Computed values

## Hf2ZrSiO8 (space group P-42m)
HSE06+BSE results
binding energy E_b of the lowest-energy direct exciton: 0.870 eV
optical reflectance for 589 nm light: 12.74 %
refractive index at 589 nm: 2.110

## Ca3HfTiO7 (space group I4mm)
G0W0+BSE results
binding energy E_b of the lowest-energy direct exciton: 0.546 eV
n(589 nm) with excitonic effects: 2.075

## ZnAg₂C₂O₆ (space group P3̄)
HSE06+BSE results
binding energy E_b of the lowest-energy direct exciton: 1.029 eV
lowest bright exciton energy: 3.199 eV
n(589 nm) with excitonic effects: 1.899

## BeCaO₂ (space group I4̄2d), +1% biaxial strain in the (001) plane
HSE06+BSE results
binding energy E_b of the lowest-energy direct exciton: 0.817 eV
optical reflectance for 589 nm light: 10.26 %
refractive index at 589 nm: 1.942

## LuInCl₆ (space group C2/c)
HSE06+BSE results
remark: doubtful
binding energy E_b of the lowest-energy direct exciton: 1.271 eV
lowest bright exciton energy: 4.308 eV
n(589 nm) with excitonic effects: 1.900

## α-quartz germanium dioxide (space group P3₁21), -3% uniaxial strain along [0001]
HSE06+BSE results
binding energy E_b of the lowest-energy direct exciton: 0.806 eV
n(589 nm) with excitonic effects: 1.802
experiment: unstrained GeO2 (hexagonal, P3121): refractive index = 1.71

## Sr₂LaTaO₆ (space group C2/m), -2% biaxial strain in the (001) plane
HSE06+BSE results
remark: doubtful
binding energy E_b of the lowest-energy direct exciton: 0.646 eV
n(589 nm) with excitonic effects: 2.141

## ilmenite-type zinc metatitanate (space group R3̄), +2% biaxial strain in the (0001) plane
HSE06+BSE results
binding energy E_b of the lowest-energy direct exciton: 0.438 eV
lowest bright exciton energy: 4.367 eV
n(589 nm) with excitonic effects: 2.415

## Zr₃GeO₈ (space group I4̄2m), +3.6% shear strain between [001] and [110]
HSE06+BSE results
binding energy E_b of the lowest-energy direct exciton: 0.565 eV
lowest bright exciton energy: 5.542 eV
n(589 nm) with excitonic effects: 2.230

## Ag₃GeF₇ (space group R3m)
HSE06+BSE results
binding energy E_b of the lowest-energy direct exciton: 0.981 eV

## SiCl₃ (space group R3̄), at 0.5 GPa
HSE06+BSE results
binding energy E_b of the lowest-energy direct exciton: 1.924 eV
lowest bright exciton energy: 4.591 eV
onset energy of strong light absorption (abs. coeff. 10/μm): 4.737 eV
optical reflectance for 589 nm light: 8.233 %
refractive index at 589 nm: 1.805

## magnesium hexafluorostannate (MgSnF₆) (space group Fm3̄m)
HSE06+BSE results
binding energy E_b of the lowest-energy direct exciton: 2.610 eV
lowest bright exciton energy: 5.606 eV
n(589 nm) with excitonic effects: 1.427

## C₆H₅ClN₂ (space group P1̄), at 6 GPa
HSE06+BSE results
binding energy E_b of the lowest-energy direct exciton: 0.689 eV
lowest bright exciton energy: 2.554 eV

## NaAg₂AlF₆ (space group Fm3̄m), at 6 GPa
HSE06+BSE results
binding energy E_b of the lowest-energy direct exciton: 1.936 eV
n(589 nm) with excitonic effects: 1.596

## NaLa₂TaO₆ (space group P2₁/c), +2.4% biaxial strain in the (100) plane
HSE06+BSE results
remark: doubtful
binding energy E_b of the lowest-energy direct exciton: 0.956 eV
lowest bright exciton energy: 4.858 eV
n(589 nm) with excitonic effects: 2.131

## Sr₃Al₃Ge₂TaO₁₄ (space group P321)
HSE06+BSE results
binding energy E_b of the lowest-energy direct exciton: 1.116 eV
lowest bright exciton energy: 4.841 eV
n(589 nm) with excitonic effects: 1.875

## N3Cl (space group Cmc21), at 2 GPa
HSE06+BSE results
binding energy E_b of the lowest-energy direct exciton: 3.015 eV
lowest bright exciton energy: 2.549 eV

## Sr₃ZnTaNbO₉ (space group P3m1)
G0W0+BSE results
binding energy E_b of the lowest-energy direct exciton: 0.721 eV
lowest bright exciton energy: 4.628 eV
n(589 nm) with excitonic effects: 2.171

## AgYF₄ (space group P4/mmm), on the lattice of AgSbF4
HSE06+BSE results
binding energy E_b of the lowest-energy direct exciton: 2.118 eV
optical reflectance for 589 nm light: 5.132 %
refractive index at 589 nm: 1.586

## YScO₄ (space group Cm), -0.5% biaxial strain in the (001) plane
HSE06+BSE results
binding energy E_b of the lowest-energy direct exciton: 1.146 eV
lowest bright exciton energy: 4.364 eV
n(589 nm) with excitonic effects: 2.118

## Ca₂AlTaO₆ (space group Fm3̄m)
HSE06+BSE results
binding energy E_b of the lowest-energy direct exciton: 0.668 eV
optical reflectance for 589 nm light: 13.26 %
refractive index at 589 nm: 2.145

## Ca₃Al₃Sn₂VO₁₄ (space group P321)
HSE06+BSE results
binding energy E_b of the lowest-energy direct exciton: 1.349 eV
lowest bright exciton energy: 1.879 eV

## Sr₃Al₃Si₂NbO₁₄ (space group P321)
HSE06+BSE results
binding energy E_b of the lowest-energy direct exciton: 2.042 eV
lowest bright exciton energy: 3.668 eV
n(589 nm) with excitonic effects: 1.813

## scandium dioxide (ScO₂) (space group C2/m), +1.2% biaxial strain in the (001) plane
HSE06+BSE results
binding energy E_b of the lowest-energy direct exciton: 0.800 eV
lowest bright exciton energy: 4.587 eV
n(589 nm) with excitonic effects: 2.208